First-principles data

compound; symmetry; theory; remark; result
ZnIn2Te2Se2; C2, no. 5; r2SCAN and r2SCAN+rVV10; signs depend on the cell's orientation; "r63 Pockels coefficient 0.29 pm/V; r52 Pockels coefficient 0.25 pm/V"
Cu3TeS3F; R3m; r²SCAN; signs depend on the cell's orientation; "r22 Pockels coefficient -4.69 pm/V; r33 Pockels coefficient -3.13 pm/V; r13 Pockels coefficient 1.82 pm/V; r51 Pockels coefficient 0.28 pm/V"
sulvanite-type copper vanadium selenide; -; r²SCAN; signs depend on the cell's orientation; r41 Pockels coefficient 0.18 pm/V
BaSb; P-6m2, no. 187; r2SCAN and r2SCAN+rVV10; signs depend on the cell's orientation; r22 Pockels coefficient 1.03 pm/V